First-principles data

TaNb2Rh3 in #123 by HSEsol => average DOS within approximately ±0.4 eV of the Fermi level 0.632 states/eV per atom
CdZnS2 in Cm, neutral Cd vacancy (site 2 of 2), 32-atom cell by LDA (remark: doubtful: the moment doesn't fit the electron count, so bands are partly filled on this k-mesh) => M_tot per cell 0.961 μ_B, largest atomic spin magnetic moment 0.216 μ_B
WCl3Br in #71 by optB86b-vdW (remark: doubtful: it includes the strain energy of another functional's geometry) => E_f -1.00 eV atom⁻¹
Pb3SnS2Se2(110) slab in #123, 14.9 Å thick by r²SCAN => theoretical VBM–CBM gap 0.49 eV
D022 NbAl3 in #139, Rh substitutional on Nb (Rh_Nb), site fraction 1/9 by OFR2 => average DOS within approximately ±0.4 eV of the Fermi level 0.193 states/eV per atom
Cd2Zn3S5 in C2, In substituting for Zn (site 2 of 2), 1 in 9 by vdW-DF-cx (remark: doubtful: it includes the strain energy of another functional's geometry) => substitution energy 1.62 eV
VNi2Zn in P4/mmm, neutral Ni vacancy, 32-atom cell by PBEsol => average DOS within approximately ±0.4 eV of the Fermi level 0.735 states/eV per atom
MgZnSSe in #8, Al substitutional on Zn (Al_Zn) (site 1 of 3), site fraction 1/9 by r²SCAN+rVV10 (remark: doubtful) => substitution energy 1.19 eV